Simulation summary

formula & space group & case & theory & remark & Hf-177 isotropic HFCC [MHz] & dipolar ¹⁷⁷Hf hyperfine coupling constant T (A∥ = a$_{iso}$ + 2T) [MHz] \\
\hline
HZO & Pc & F-Ta pair ($\mathrm{F_{O}}$–$\mathrm{Ta_{Hf}}$), polar orthorhombic phase, Hf and Zr in alternate (001) planes, charge -1, spin 1/2, on the O site with 2 Hf and 2 Zr at a mean 2.19 Å, about C1 symmetry, nucleus: Hf with 7 O at 2.09 to 2.29 Å, 3.32 Å from the atom with the most spin & DD-PBE0 on HSE06 geometries & hardly checked against measurements for such a metal; this charge is never the stable one; the isotropic part lacks core polarization & -8.05 & 1.73 \\
HfO2 & Pca21 & C on O's site next to C on O's site, charge -1, spin 1/2, on the O site with 4 Hf at a mean 2.18 Å and the O site with 4 Hf at a mean 2.18 Å, about C1 symmetry, nucleus: Hf with 5 O at 2.07 to 2.22 Å and 2 C at 2.14 to 2.18 Å, 2.18 Å from the atom with the most spin & PBEsol on HSE06 geometries & hardly checked against measurements for such a metal; the electron may be partly the host's own; the orbital term is left out, and may be large; the isotropic part lacks core polarization & -9.55 & 0.39 \\